DFT results

substitutionally In-doped MgZnO2 (Pmc21, 12.5% of Zn sites, 2.6×10²¹ cm⁻³), periodically doped ordered alloy, neutral impurities, r2SCAN cell parameters from before doping, excluding SOC
functional: TASK on r2SCAN geometries
remark: not checked against measurements
electron Fermi energy (E_F − E_c) with the donors replaced by host atoms and their electrons compensated by jellium: 1.511 eV

(111)A-oriented InP with a clean 2×2 surface, reaction GaCl3(g) → GaCl2* + Cl* (dissociative adsorption; GaCl2 goes to the P atom and Cl to the In atom) at two bonded surface atoms (bare In and bare P), cell cross-section 1.80 nm² parallel to the surface
functional: transition-state theory on rev-vdW-DF2//r2SCAN+rVV10
remark: r2SCAN+rVV10 missed its lab check on barriers
log₁₀ of the first-order rate constant for reaction from the adsorbed state, in s⁻¹, at 400 °C: 11.7
log₁₀ of the first-order rate constant for reaction from the adsorbed state, in s⁻¹, at 550 °C: 11.8
log₁₀ of the first-order rate constant for reaction from the adsorbed state, in s⁻¹, at 700 °C: 11.9

Si vacancy defect near the (001) Si/HfO2 interface, 3.0 Å into the Si from interface 2, the lower (001) face of Si against HfO2, at a site bonded to 4 Si
functional: r²SCAN
remark: one site in one model; shallow levels aren't counted; a broken-symmetry spin state
thermodynamically stable charge state with the Fermi level at the Si valence band maximum: 0.00 e
defect charge state with the Fermi level at the Si conduction band edge: -1 e

HCl* → Cl* + H* on Si-terminated PtSi(011) (b < a < c setting) with 7.6 Pt/nm² preadsorbed, 1.58 nm² of surface per periodic cell
functional: harmonic transition-state theory on rev-vdW-DF2
remark: this method missed its lab check on clean surfaces' barriers; the layer has a lower arrangement that the search missed; the saddle has no imaginary mode on a rigid slab
log10 of the probability of reaction per surface impingement from the gas at 300 °C: -0.2

superlattice of alternating (110) layers of perovskite CaTiO3 and CaHfO3, alternating 1 and 1 cation planes, zero stress
functional: HSE06 on r2SCAN+rVV10 geometries
remark: not checked against measurements
energy of formation from the perovskites, 0.5 CaTiO3 + 0.5 CaHfO3: 72.6 meV per formula unit

scandium-doped HfO2 in the polar Pca2_1 phase, Sc on 12.5% of cation sites with compensating V_O on 3.12% of O sites, (111) film with ε_xx = ε_yy = 0% in the film plane, one Hf28Sc4O62 SQS supercell, all polar units switched together via the tetragonal phase
functional: r2SCAN+rVV10
remark: not checked against measurements; the tetragonal structure is distorted
ferroelectric switching barrier: 51.0 meV per formula unit
end-point energy difference of the switching path (final minus initial) at fixed dopant arrangement: 24.0 meV per formula unit
switched charge density along c divided by two (P_s): 43.1 μC/cm2
out-of-plane P_s: 25.1 μC/cm2

AbA/BcB/CaC-stacked 3-layer WSe2, stacking written from the bottom layer up, anion sites capitalized
functional: rev-vdW-DF2
remark: not checked against measurements; sensitive to the choice of valence shells
interlayer binding energy per interface: 22.40 meV/Å^2

amorphous indium gallium zinc oxide with an atomic ratio of In:Ga:Zn = 4:1:1, O atom (bonded to 2 In and 1 Ga; 1.60 Å from the defect) at interstitial H (charge +1; as a hydroxyl; nearest metals In at 2.5 Å, In at 2.6 Å, In at 2.6 Å, In at 2.7 Å and Ga at 2.8 Å)
functional: r²SCAN
remark: such values missed their lab check; a learned potential made the glass
C_Q(¹⁷O): 2.61 MHz
asymmetry η_Q of the quadrupole coupling tensor: 0.86